Calculated properties

crystal; space group; case; method; remark; result
Ge1 Os1 Sc1; #189; neutral Os vacancy defect, pure-element reservoirs, 27-atom supercell; DFT-PBEsol; -; formation energy E_f 0.96 eV
(1 1 0) Ag1 Ba1 Pd1 Sr1 surface; #216; film 10.8 angstroms in thickness; hybrid DFT (HSE06); doubtful; electronic density of states near the Fermi level (within about 0.2 eV) 0.565 states/eV per atom
C3 Nb1 Ta1 Ti2; #160; neutral interstitial Nb, supercell size: 28 atoms; DFT (r2SCAN); doubtful: the cell, or its vacuum, may be too small for this result; electronic density of states near the Fermi level (within about 0.4 eV) 0.378 states/eV per atom
Mo2Ru4CuAl; R-3m; neutral Mo-on-Ru antisite (8-fold site), 32-atom cell; r²SCAN+SOC; -; electronic density of states near the Fermi level (within about 0.4 eV) 0.407 states/eV per atom